Simulation summary

We ran r2SCAN on In3YLa12 (P4/mmm) and found that its zz component of the Y electric-field-gradient tensor in its principal axis system is -1.89 ×10²¹ V/m² and its asymmetry parameter η of the Y EFG tensor is 0.00. We ran r2SCAN on AuNi2Ba8 (C2/m) and found that its zz component of the Au electric-field-gradient tensor in its principal axis system is 8.60 ×10²¹ V/m² and its asymmetry parameter η of the Au EFG tensor is 0.70. We ran r2SCAN on Ba4PtCu3 (Pmm2) and found that its zz component of the Pt electric-field-gradient tensor in its principal axis system is 17.5 ×10²¹ V/m² and its asymmetry parameter η of the Pt EFG tensor is 0.76. When Sn3AuPd4Sr2 (P-4m2) is calculated with r2SCAN, the zz component of the Au electric-field-gradient tensor in its principal axis system is 8.12 ×10²¹ V/m² and the asymmetry parameter η of the Au EFG tensor is 0.00. When Mg2Rh2IrZn5 (P4/mbm) is calculated with r2SCAN, the zz component of the Ir electric-field-gradient tensor in its principal axis system is 4.02 ×10²¹ V/m², the asymmetry parameter η of the Ir EFG tensor is 0.00, the magnitude of e²qQ/h at the Ir site is 79.2 MHz and the highest pure quadrupole resonance frequency of iridium is 39.6 MHz. When Ir2La4Te (R-3m) is calculated with r²SCAN+rVV10, the zz component of the Ir electric-field-gradient tensor in its principal axis system is -4.72 ×10²¹ V/m², the asymmetry parameter η of the Ir EFG tensor is 0.00, the magnitude of e²qQ/h at the Ir site is 93.1 MHz and the highest pure quadrupole resonance frequency of iridium is 46.5 MHz. When Cu2RhSr8 (C2/m) is calculated with r²SCAN+rVV10, the zz component of the Rh electric-field-gradient tensor in its principal axis system is -1.60 ×10²¹ V/m², the asymmetry parameter η of the Rh EFG tensor is 0.72, the zz component of the Cu electric-field-gradient tensor in its principal axis system is 2.55 ×10²¹ V/m², the asymmetry parameter η of the Cu EFG tensor is 0.87, the magnitude of e²qQ/h at the Cu site is 13.6 MHz and the highest pure quadrupole resonance frequency of copper is 7.59 MHz. We ran r²SCAN+rVV10 on Bi2ZnSr6 (P-62m) and found that its zz component of the Bi electric-field-gradient tensor in its principal axis system is 5.05 ×10²¹ V/m², its asymmetry parameter η of the Bi EFG tensor is 0.00, its magnitude of e²qQ/h at the Bi site is 51.6 MHz and its highest pure quadrupole resonance frequency of bismuth is 8.59 MHz. We ran r2SCAN on In9Au4Y11 (Cmmm) and found that its zz component of the Au electric-field-gradient tensor in its principal axis system is 11.4 ×10²¹ V/m², its asymmetry parameter η of the Au EFG tensor is 0.45, its magnitude of e²qQ/h at the Au site is 151 MHz and its highest pure quadrupole resonance frequency of gold is 78.2 MHz. We ran r2SCAN on In2Ir2Mg (Immm) and found that its zz component of the Ir electric-field-gradient tensor in its principal axis system is -27.6 ×10²¹ V/m² and its asymmetry parameter η of the Ir EFG tensor is 0.22. We ran r2SCAN on Pt2NiTe4 (C2/m) and found that its zz component of the Pt electric-field-gradient tensor in its principal axis system is -2.95 ×10²¹ V/m² and its asymmetry parameter η of the Pt EFG tensor is 0.68. When Au3Mg6Sr2 (P-62m) is calculated with r2SCAN, the zz component of the Au electric-field-gradient tensor in its principal axis system is -8.79 ×10²¹ V/m² and the asymmetry parameter η of the Au EFG tensor is 0.38. We ran r2SCAN on Al4AuCoY2 (Amm2) and found that its zz component of the Au electric-field-gradient tensor in its principal axis system is 15.4 ×10²¹ V/m² and its asymmetry parameter η of the Au EFG tensor is 0.30. When AuRhY3 (P21/c) is calculated with r2SCAN, the zz component of the Au electric-field-gradient tensor in its principal axis system is 20.4 ×10²¹ V/m², the asymmetry parameter η of the Au EFG tensor is 0.56, the magnitude of e²qQ/h at the Au site is 270 MHz and the highest pure quadrupole resonance frequency of gold is 142 MHz. We ran r2SCAN on Cr2Pt9Au (P4/mmm) and found that its zz component of the Au electric-field-gradient tensor in its principal axis system is 4.56 ×10²¹ V/m² and its asymmetry parameter η of the Au EFG tensor is 0.00. When AuPdSrGe2 (I-4m2) is calculated with r2SCAN, the zz component of the Au electric-field-gradient tensor in its principal axis system is 4.68 ×10²¹ V/m², the asymmetry parameter η of the Au EFG tensor is 0.00, the magnitude of e²qQ/h at the Au site is 61.9 MHz and the highest pure quadrupole resonance frequency of gold is 30.9 MHz.